## MgZnPbSnSe₄ [P2/m, monoclinic]
SevenNet-l3i5 (machine-learned potential) results
incompressibility: 56 GPa